Calculations on Ge3Si [R-3m] (+4.5% shear strain between [11-20] and [1-100]) with PET-OMat-S (machine-learned potential) yield a strain energy of 7.302 meV per atom and a τ of 2.233 GPa.
Calculations on Hg4S3Te [I-42m] (+2.4% biaxial strain in the (001) plane) with DFT (PBE) yield a strain energy of 3.721 meV per atom and a half-trace of the in-plane stress tensor (compression negative) of 0.820 GPa.
With SevenNet-l3i5 (machine-learned potential), we obtain for MoV₃O₈ [C2/m] (-1.5% (001) biaxial strain) a strain energy of 3.084 meV per atom and a half-trace of the in-plane stress tensor (compression negative) of -3.002 GPa.
Calculations on Ti₂PBr [P6̄m2] (-1% (0001) biaxial strain) with PET-OMAD-S (machine-learned potential) yield a strain energy of 1.212 meV per atom and a half-trace of the in-plane stress tensor (compression negative) of -1.105 GPa.
Calculations on PbSnSeTe [P4/mmm] (+3% strain along [100], no Poisson relaxation) with r2SCAN meta-GGA yield a strain energy of 6.940 meV per atom and a tension-positive uniaxial stress of 2.366 GPa.
With GFN1-xTB (tight binding), we obtain for ordered Hf₀.₂₅Ti₀.₇₅O₂ [C222] (+1.5% [100] uniaxial strain) a strain energy of 1.206 meV per atom and a tension-positive uniaxial stress of 2.405 GPa.
With PET-OMat-S (machine-learned potential), we obtain for Ga₄Al₂PAs₅ [Cm] (-1.5% (100) biaxial strain) a strain energy of 5.070 meV per atom and a half-trace of the in-plane stress tensor (compression negative) of -2.372 GPa.
With DFT (PBEsol), we obtain for TaW₃Ag [Cm] (-1% [001] uniaxial strain) a strain energy of 1.961 meV per atom and a tension-positive uniaxial stress of -3.776 GPa.
Calculations on ordered Mg₀.₅Zn₀.₅O [P3m1] (+3.6% strain along [0001], no Poisson relaxation) with rigid-ion Morse (force field) yield a strain energy of 7.305 meV per atom and a tension-positive uniaxial stress of 5.525 GPa.
With MACE-MPA-0 (machine-learned potential), we obtain for Ga3Sb2As [P3m1] (+1.5% biaxial strain in the (0001) plane, other dimensions held) a strain energy of 4.640 meV per atom and a half-trace of the in-plane stress tensor (compression negative) of 1.727 GPa.
Calculations on silicon dioxide [Fd3̄m] (+0.5% (111) biaxial strain) with PET-OMAD-S+D3(BJ) (machine-learned potential) yield a strain energy of 0.729 meV per atom and a half-trace of the in-plane stress tensor (compression negative) of 1.362 GPa.
Calculations on ordered Cu₃Ta₀.₅Nb₀.₅Te₄ [P4̄2m] (-1.6% (110) biaxial strain) with PET-MAD-S 1.6 (machine-learned potential) yield a strain energy of 2.727 meV per atom and a half-trace of the in-plane stress tensor (compression negative) of -1.077 GPa.
Calculations on ordered Ge₁.₅Si₁.₅N₄ [R3̄m] (under biaxial strain of +1.5% in the (0001) plane, other dimensions fixed) with SevenNet-0 (machine-learned potential) yield a strain energy of 9.024 meV per atom and a half-trace of the in-plane stress tensor (compression negative) of 9.936 GPa.
Calculations on CaCdO₂ [P4/mmm] (+1.2% (001) biaxial strain) with DFT (PBE) yield a strain energy of 2.372 meV per atom and a half-trace of the in-plane stress tensor (compression negative) of 2.336 GPa.
Calculations on FeCoC₂O₆ [R3̄] (-2.4% (0001) biaxial strain) with SevenNet-l3i5 (machine-learned potential) yield a strain energy of 8.237 meV per atom and a half-trace of the in-plane stress tensor (compression negative) of -5.617 GPa.
With PET-OMat-S+D3(BJ) (machine-learned potential), we obtain for BaPbTi₂O₆ [I4mm] (+1.6% (001) biaxial strain) a strain energy of 4.497 meV per atom and a half-trace of the in-plane stress tensor (compression negative) of 3.584 GPa.
Calculations on ordered In₀.₆Ga₀.₂Al₀.₂Sb [Cm] (+1.5% strain along [100], no Poisson relaxation) with DFT (PBE) yield a strain energy of 1.756 meV per atom and a tension-positive uniaxial stress of 1.134 GPa.
Calculations on β-InSe [P63/mmc] (+0.8% biaxial strain in the (0001) plane) with DFT-LDA yield a strain energy of 0.936 meV per atom and a half-trace of the in-plane stress tensor (compression negative) of 0.651 GPa.
With DFT (PBE), we obtain for ordered Mg₀.₅Cd₀.₅SnO₃ [R3] (under biaxial strain of +3% in the (0001) plane, other dimensions fixed) a strain energy of 23.88 meV per atom and a half-trace of the in-plane stress tensor (compression negative) of 9.809 GPa.
With PET-OMAD-S (machine-learned potential), we obtain for a 2D form of platinum diselenide (uniaxial ΔL/L0 = +1% along the in-plane direction orthogonal to a shortest lattice vector) a strain energy of 0.610 meV per atom and a uniaxial stress as force per unit width (positive for tension) of 0.486 N/m.
With PET-OMat-S (machine-learned potential), we obtain for Cu3Se2Te [P3m1] (+2% biaxial strain in the (0001) plane) a strain energy of 5.942 meV per atom and a half-trace of the in-plane stress tensor (compression negative) of 2.167 GPa.
Calculations on NiAs-type CrTe [P63/mmc] (-1% biaxial strain in the (0001) plane) with PET-OMat-S (machine-learned potential) (remark: not the ground state) yield a strain energy of 1.473 meV per atom and a half-trace of the in-plane stress tensor (compression negative) of -0.998 GPa.
Calculations on ordered In₀.₅Ga₀.₅P₀.₅As₀.₅ [Pmn2₁] (-1% (001) biaxial strain) with PET-MAD-S 1.6+D3(BJ) (machine-learned potential) yield a strain energy of 1.432 meV per atom and a half-trace of the in-plane stress tensor (compression negative) of -0.975 GPa.
With DFT (PBE), we obtain for CdInAlO₄ [Imma] (+4.5% (001) biaxial strain) (remark: doubtful) a strain energy of 22.11 meV per atom.